Computed values

TaWMo (P3m1), (11-20) surface, 9.1 Å film
functional: PET-OMat-S (machine-learned potential)
surface energy γ: 2.84 J/m2

rutile WO2 (P42/mnm), (100) surface, 5.0 Å film
functional: DFT (r2SCAN)
surface energy γ: 2.04 J/m2

Ni4As3Bi (Imm2), (100) facet, film thickness 9.2 Å
functional: PET-OMat-S (machine-learned potential)
surface energy γ: 0.80 J/m2

h-MgO (P63/mmc), (11-20) surface, 8.8 Å film
functional: r²SCAN+D3(BJ)
remark: doubtful: it includes the strain energy of another functional's geometry
surface energy γ: 1.58 J/m2
experimental value: MgO (Fm-3m): mean surface energy 1 J/m² (298 K, in vacuum)

alpha-Bi, (0001) facet, film thickness 3.9 Å
functional: DFT (PBEsol)
surface energy γ: 0.24 J/m2
experimental value: Bi (phase not stated): mean surface energy 0.55 J/m² (523 K)

rock-salt HfC (Fm-3m), (001) surface, 6.9 Å film
functional: vdW-DF2
remark: doubtful: it includes the strain energy of another functional's geometry
surface energy γ: 1.54 J/m2
experimental value: HfC (phase not stated): mean surface energy 2.13 J/m² (1723 K, multiphase equilibrium)

CsRbCl2 (P-3m1), (10-10) surface, 8.0 Å film
functional: DFT (PBEsol)
surface energy γ: 0.16 J/m2

CdZnSe2 (cadmium zinc selenide) (R3m), (11-20) facet, film thickness 4.2 Å
functional: MACE-MPA-0 (machine-learned potential)
surface energy γ: 0.20 J/m2

orthorhombic LaScO3 (Pnma), (001) facet, film thickness 8.5 Å
functional: DFT (PBEsol)
surface energy γ: 1.23 J/m2

intermetallic PtCu2 (P-3m1), (11-20) facet, film thickness 5.4 Å
functional: MEAM (force field)
surface energy γ: 1.73 J/m2

rock-salt YN (Fm-3m), (001) facet, film thickness 22.1 Å
functional: PET-MAD-S 1.6 (machine-learned potential)
surface energy γ: 1.16 J/m2

Cd3STe2 (I-4m2), (100) facet, film thickness 4.5 Å
functional: DFT-LDA
remark: doubtful: it includes the strain energy of another functional's geometry
surface energy γ: 0.39 J/m2

intermetallic LaIn3 (Pm-3m), (111) facet, film thickness 5.5 Å
functional: PET-OMAD-S (machine-learned potential)
surface energy γ: 0.69 J/m2

intermetallic MnFeNi (P3m1), (11-20) facet, film thickness 4.9 Å
functional: DFT (PBEsol)
remark: doubtful
surface energy γ: 3.28 J/m2

TaNbN2 (tantalum niobium nitride) (Imm2), (100) facet, film thickness 5.8 Å
functional: MACE-MPA-0 (machine-learned potential)
surface energy γ: 2.54 J/m2

Li4NCl (R-3m), (11-20) facet, film thickness 7.2 Å
functional: revPBE
surface energy γ: 0.53 J/m2

β-Sn3N4, (0001) facet, film thickness 5.2 Å
functional: PET-OMAD-S (machine-learned potential)
surface energy γ: 1.70 J/m2

Al3BAs4 (R3m), (11-20) facet, film thickness 3.8 Å
functional: DFT (PBE)
remark: doubtful: it includes the strain energy of another functional's geometry
surface energy γ: 0.48 J/m2

Mg3ZnO4 (magnesium zinc oxide) (C2/m), (010) facet, film thickness 6.0 Å
functional: DFT (PBE)
surface energy γ: 1.86 J/m2

Li2ClF (P4/mmm), (110) facet, film thickness 7.2 Å
functional: r²SCAN+D3(BJ)
remark: doubtful: it includes the strain energy of another functional's geometry
surface energy γ: 0.10 J/m2

IrPtGeSi (Pmn21), (100) facet, film thickness 5.4 Å
functional: PET-MAD-S 1.6 (machine-learned potential)
surface energy γ: 1.71 J/m2

MgLiP (P-62m), (10-10) surface, 17.0 Å film
functional: RPBE
remark: doubtful: it includes the strain energy of another functional's geometry
surface energy γ: 0.80 J/m2

Ga2AsP (Cm), (010) facet, film thickness 5.9 Å
functional: DFT-LDA
remark: doubtful: it includes the strain energy of another functional's geometry
surface energy γ: 0.84 J/m2

Sc3Y2N5 (scandium yttrium nitride) (I4/mmm), (110) facet, film thickness 7.1 Å
functional: r²SCAN+D3(BJ)-ATM
remark: doubtful: it includes the strain energy of another functional's geometry
surface energy γ: 1.31 J/m2